compound, functional, shortest nearest-neighbour distance across the interface [angstrom], interface dipole [eV]
CrB (021)/BaNiO₃ (10-10), r2SCAN+rVV10, 1.67, 2.35
MoN (11-20)/Tl₂BeF₄ (100), r2SCAN+rVV10, 2.20, 1.10